## CsK3Hg4Sb4 [P2/m], +4.5% uniaxial strain along [100]
PET-OMat-S (machine-learned potential) results
energy relative to the unstrained structure: 10.90 meV/atom
uniaxial normal stress (compression negative): 1.973 GPa

## CoIr$_{3}$Ni$_{2}$Si$_{3}$ [P3m1, No. 156]
MACE-MPA-0 (machine-learned potential) results
formation energy from the elements: -0.22 eV/atom

## LaInSTe [R3m, No. 160]
revTPSS results
remark: doubtful: it includes the strain energy of another functional's geometry
formation energy from the elements: -1.22 eV/atom

## AgB$_{3}$P$_{3}$ [Pm, No. 6]
PET-OMAD-S (machine-learned potential) results
formation energy from the elements: 0.21 eV/atom

## MnFe2CoNi8 [P4mm]
r2SCAN results
net magnetization: 1.41 μ_B/atom

## BaSrZr$_{2}$O$_{6}$ [P4/mmm, No. 123], +6.75% shear strain between [100] and [001]
GW (G0W0 from PBE) results
calculated E$_{gap}$: 4.38 eV

## 2H-Au
PBE+D3(BJ) results
calculated E$_{gap}$: 0.00 eV
lab value: Au (phase not stated): band gap 0 eV (a metal, no gap)

## PBr$_{3}$ [P6$_{3}$, No. 173]
r2SCAN+D3(BJ) results
remark: doubtful
electron band mass: 1.22 m₀

## ordered AlP$_{0.75}$As$_{0.25}$ [Cm, No. 8]
SevenNet-0 (machine-learned potential) results
bulk modulus B$_{0}$: 86 GPa

## InGaNAs [P3m1], +2.4% uniaxial strain along [0001], other dimensions held
PBEsol results
mean nearest-neighbour (NN) spacing: 2.146 Å
d$_{min}$(N–first shell): 1.961 Å
largest N–ligand distance in the first coordination shell: 1.961 Å

## TiTaCo$_{6}$ [P4/mmm, No. 123], +2.25% shear strain between [110] and [001]
LDA results
DOS within ~0.2 eV of E$_{F}$: 1.118 states/eV per atom
energy relative to the unstrained structure: 3.287 meV/atom
shearing stress: 4.234 GPa

## NaInO$_{2}$ [R$\bar{3}$m, No. 166], +2.4% biaxial strain in the (0001) plane
PBE results
remark: doubtful
frequency of the lowest Γ-point optical mode (negative values denote imaginary frequencies): 131.9 1/cm

## NbWAl [P$\bar{6}$m2, No. 187]
PW91 results
calculated E$_{gap}$: 0.00 eV

## Ti$_{2}$Mo$_{2}$Ge$_{3}$Si$_{5}$ [Amm2, No. 38]
r2SCAN results
DOS within ~0.4 eV of E$_{F}$: 0.418 states/eV per atom

## ordered Si$_{0.5}$Ge$_{0.25}$Sn$_{0.25}$ [R3m, No. 160], -1.2% biaxial strain in the (0001) plane
GFN1-xTB (tight binding) results
volume per atom: 24.2 Å3/atom

## Ca$_{3}$In$_{2}$As$_{4}$ [Pnnm, No. 58]
r2SCAN+rVV10 results
calculated minimum direct band gap: 0.610 eV

## BaCa$_{2}$S$_{3}$ [P$\bar{3}$m1, No. 164]
PET-OMat-S (machine-learned potential) results
polycrystalline shear modulus in the Voigt-Reuss-Hill approximation: 31.69 GPa
E$_{Hill}$: 78.60 GPa
elastic stiffness constant C$_{11}$: 87.66 GPa
elastic stiffness constant C$_{12}$: 28.66 GPa
elastic stiffness constant C$_{13}$: 33.03 GPa
elastic stiffness constant C$_{33}$: 89.48 GPa

## ScInO$_{3}$ [R3c, No. 161]
PBEsol results
frequency of the lowest Γ-point optical mode (negative values denote imaginary frequencies): 139.2 1/cm

## ordered Cd$_{0.5}$Zn$_{0.5}$S [P3m1, No. 156], +2% uniaxial strain along [11-20]
PBEsol results
directional harmonic mean hole mass ⟨1/m$_{h}$*⟩⁻¹: 0.363 m₀

## TlGaSSe, 2D sheet
WC results
remark: doubtful
ionisation energy: 6.69 eV

## SrMgGe [F-43m], on the lattice of CaMgGe
HSEsol results
calculated E$_{gap}$: 1.31 eV

## anatase (TiO$_{2}$)
PBEsol results
static dielectric constant ε$_{0}$: 48.6
lab value: static permittivity 31 (anatase)

## Zr4Ni3As8 [P-4m2]
PBE results
lattice constant a: 3.827 Å
cell parameter along the c axis: 17.69 Å

## NiZn$_{3}$Fe$_{8}$O$_{16}$ [Pmm2, No. 25]
PBE+U results
largest local magnetic moment (spin contribution): 4.290 μ_B

## KYOS [Pmm2]
SevenNet-0+D3(BJ) (machine-learned potential) results
volume per atom: 26.7 Å3/atom

## ordered Mg$_{0.2}$Zn$_{0.8}$O [P6$_{3}$mc, No. 186]
PBE+D3(BJ) results
remark: doubtful: it includes the strain energy of another functional's geometry
total energy with respect to the P3m1 configuration with 20% unlike-atom pairs: 0.106 meV/atom

## BaAu$_{2}$PbO$_{4}$ [C2/m, No. 12], -1.5% biaxial strain in the (001) plane
PBE results
calculated E$_{gap}$: 0.00 eV

## H$_{2}$CdGeO$_{4}$ [Pm, No. 6], -3% biaxial strain in the (001) plane, other dimensions held
SevenNet-l3i5 (machine-learned potential) results
energy relative to the unstrained structure: 14.51 meV/atom
half-trace of the in-plane stress tensor (compression negative): -9.542 GPa

## ScGaO$_{3}$ [Cm, No. 8], on the lattice of ScAlO3
r2SCAN results
mean nearest-neighbour (NN) spacing: 1.920 Å
average distance from the Ga site to its first coordination shell: 1.946 Å

## ordered VS$_{1.75}$Se$_{0.25}$ [R3m, No. 160]
PET-OMat-S (machine-learned potential) results
bulk modulus B$_{0}$: 46 GPa

## CuAu-type NaBi
r2SCAN results
remark: without LO-TO splitting
highest Γ-point phonon frequency: 160 1/cm

## MoSiC$_{2}$ [P3m1, No. 156], +3% biaxial strain in the (10-10) plane
WC results
remark: doubtful: the average over energy may be far from the value at the Fermi level itself, and can even change the other way
DOS within ~0.2 eV of E$_{F}$: 0.316 states/eV per atom